Calculated properties

Calculations on Ni diffusing by the vacancy mechanism in B2 Nb1 (P6/mmm) (Nb-site substitutional–vacancy pair, vacancy also on the Nb site) with r²SCAN yield a Bader charge of Ni in the lowest-energy configuration of 0.22 e, a magnetic moment of Ni in the lowest-energy state of 0 μB, a defect-induced volume change upon relaxation, lowest-energy state of -6.0 Å^3, a shortest Ni-B distance in the lowest-energy state of 2.04 Å and a shortest Ni-Nb distance in the lowest-energy state of 2.61 Å.